Calculated properties

r2SCAN predicts that Cd2SeS (Pmc21) has a lattice contribution to the thermal conductivity along a at 300 K (Boltzmann transport, r2SCAN functional) of 7.63 W/(m K), a component of the lattice thermal conductivity tensor along b at 300 K (DFT-r2SCAN, BTE) of 6.91 W/(m K), a c-axis lattice thermal conductivity at 300 K from the Boltzmann transport equation with r2SCAN of 7.99 W/(m K), a cutoff MFP giving half of the total lattice thermal conductivity at 300 K by the BTE with the r2SCAN meta-GGA of 235.0 nm, a κ_L (avg., isotopically pure, 300 K, r2SCAN-BTE) of 7.64 W/(m K) and a four-phonon scattering rate of heat-carrying phonons normalized to their total rate at 300 K (Boltzmann equation, r2SCAN functional) of 35.5 %.
r2SCAN gives CuAlSi2As4 (P-42c) a lattice contribution to the thermal conductivity along a at 300 K (Boltzmann transport, r2SCAN functional) of 30.68 W/(m K), a component of the lattice thermal conductivity tensor along b at 300 K (DFT-r2SCAN, BTE) of 30.68 W/(m K), a c-axis lattice thermal conductivity at 300 K from the Boltzmann transport equation with r2SCAN of 28.14 W/(m K), a cutoff MFP giving half of the total lattice thermal conductivity at 300 K by the BTE with the r2SCAN meta-GGA of 361.4 nm, a κ_L (avg., isotopically pure, 300 K, r2SCAN-BTE) of 30.31 W/(m K) and a four-phonon scattering rate of heat-carrying phonons normalized to their total rate at 300 K (Boltzmann equation, r2SCAN functional) of 11.7 %.
r2SCAN gives Ga4SiO8 (C2/m, no. 12) a lattice contribution to the thermal conductivity along a at 300 K (Boltzmann transport, r2SCAN functional) of 7.60 W/(m K), a component of the lattice thermal conductivity tensor along b at 300 K (DFT-r2SCAN, BTE) of 16.29 W/(m K), a c-axis lattice thermal conductivity at 300 K from the Boltzmann transport equation with r2SCAN of 9.79 W/(m K), a cutoff MFP giving half of the total lattice thermal conductivity at 300 K by the BTE with the r2SCAN meta-GGA of 37.4 nm, a κ_L (avg., isotopically pure, 300 K, r2SCAN-BTE) of 11.43 W/(m K) and a four-phonon scattering rate of heat-carrying phonons normalized to their total rate at 300 K (Boltzmann equation, r2SCAN functional) of 5.5 %.
r2SCAN predicts that the cesium potassium rhenium nitride Cs3KRe2N6 (Aem2, no. 39) has a lattice contribution to the thermal conductivity along a at 300 K (Boltzmann transport, r2SCAN functional) of 0.52 W/(m K), a component of the lattice thermal conductivity tensor along b at 300 K (DFT-r2SCAN, BTE) of 1.73 W/(m K), a c-axis lattice thermal conductivity at 300 K from the Boltzmann transport equation with r2SCAN of 0.55 W/(m K), a cutoff MFP giving half of the total lattice thermal conductivity at 300 K by the BTE with the r2SCAN meta-GGA of 6.6 nm, a κ_L (avg., isotopically pure, 300 K, r2SCAN-BTE) of 0.94 W/(m K) and a four-phonon scattering rate of heat-carrying phonons normalized to their total rate at 300 K (Boltzmann equation, r2SCAN functional) of 18.9 %.